First-principles data

At the rev-vdW-DF2 on r2SCAN+rVV10 geometries level, isolated V atom on substrate-free 1T-SnS2 single layer with a cross-layer S vacancy pair on nearest-neighbour top and bottom sites (remark: the same calculation in r2SCAN+rVV10 missed its lab check; may not be converged) shows a transition-state energy relative to the isolated atom, for passage through the sheet of -4.08 eV and an ETS for penetration vs. adatom on the pristine sheet of 0.97 eV.
At the RPBE on r2SCAN+rVV10 geometries level, one Nb atom on free-standing graphene with a six-atom hole (one ring) whose 6 rim atoms each carry one F (remark: the same calculation in r2SCAN+rVV10 missed its lab check) shows a transition-state energy relative to the isolated atom, for passage through the sheet of -0.72 eV and an ETS for penetration vs. adatom on the pristine sheet of 0.00 eV.
At the HSE06+rVV10 on r2SCAN+rVV10 geometries level, Mo single atom on free-standing 1L 1T-PtSe2 with one V_Pt (remark: the same calculation in r2SCAN+rVV10 missed its lab check) shows a transition-state energy relative to the isolated atom, for passage through the sheet of -2.79 eV and an ETS for penetration vs. adatom on the pristine sheet of -1.22 eV.
According to HSE06+rVV10 on r2SCAN+rVV10 geometries, one Mo atom on a suspended 1H-MoS2 monolayer having a single upper-face S vacancy, with 2% biaxial tensile strain (remark: the same calculation in r2SCAN+rVV10 missed its lab check; the top is a crossing of two electronic states) has a transition-state energy relative to the isolated atom, for passage through the sheet of -1.24 eV and an ETS for penetration vs. adatom on the pristine sheet of 0.24 eV.
According to HSE06+rVV10 on r2SCAN+rVV10 geometries, single Cr atom on freestanding 1T-PtSe2 monolayer with one Se vacancy in the top Se layer (remark: the same calculation in r2SCAN+rVV10 missed its lab check) has a transition-state energy relative to the isolated atom, for passage through the sheet of -1.29 eV and an ETS for penetration vs. adatom on the pristine sheet of 0.23 eV.
According to rev-vdW-DF2 on r2SCAN+rVV10 geometries, single Ta atom on freestanding monolayer 1H-MoS2 with an O_S substitutional defect in the upper face (remark: the same calculation in r2SCAN+rVV10 missed its lab check) has a transition-state energy relative to the isolated atom, for passage through the sheet of -2.06 eV and an ETS for penetration vs. adatom on the pristine sheet of 1.10 eV.
At the RPBE on r2SCAN+rVV10 geometries level, single Mg atom on freestanding h-BN monolayer with a 21.8° tilt grain boundary of pentagon-heptagon (5-7) pairs containing N-N bonds (remark: the same calculation in r2SCAN+rVV10 missed its lab check; the highest hop lies on one face, not in the crossing) shows a transition-state energy relative to the isolated atom, for passage through the sheet of 1.93 eV and an ETS for penetration vs. adatom on the pristine sheet of 1.88 eV.
According to HSE06+rVV10 on r2SCAN+rVV10 geometries, one Sb atom on free-standing monolayer h-BN with a four-atom hole (one N and its three neighbours) (remark: the same calculation in r2SCAN+rVV10 missed its lab check; the top is a crossing of two electronic states) has a transition-state energy relative to the isolated atom, for passage through the sheet of -6.90 eV and an ETS for penetration vs. adatom on the pristine sheet of -6.72 eV.
At the HSE06+rVV10 on r2SCAN+rVV10 geometries level, one Mo atom on free-standing pristine monolayer GaSe (remark: the same calculation in r2SCAN+rVV10 missed its lab check; the top is a crossing of two electronic states) shows a transition-state energy relative to the isolated atom, for passage through the sheet of -0.38 eV.
According to rev-vdW-DF2 on r2SCAN+rVV10 geometries, single Au atom on free-standing graphene with a six-atom vacancy (one ring removed) whose 6 edge atoms are substituted by O (remark: the same calculation in r2SCAN+rVV10 missed its lab check; the saddle is unconfirmed) has a transition-state energy relative to the isolated atom, for passage through the sheet of 0.08 eV and an ETS for penetration vs. adatom on the pristine sheet of 0.45 eV.
According to RPBE on r2SCAN+rVV10 geometries, isolated Pt atom on substrate-free 1T-HfSe2 single layer with a cross-layer Se vacancy pair on nearest-neighbour top and bottom sites (remark: the same calculation in r2SCAN+rVV10 missed its lab check; may not be converged; the empty opening is metastable) has a transition-state energy relative to the isolated atom, for passage through the sheet of -5.38 eV and an ETS for penetration vs. adatom on the pristine sheet of -1.69 eV.
According to rev-vdW-DF2 on r2SCAN+rVV10 geometries, Y adatom on a free-standing graphene sheet with a C monovacancy edged by 3 N dopants, one on each rim site (remark: the same calculation in r2SCAN+rVV10 missed its lab check; the highest hop lies on one face, not in the crossing) has a transition-state energy relative to the isolated atom, for passage through the sheet of -3.00 eV and an ETS for penetration vs. adatom on the pristine sheet of -1.31 eV.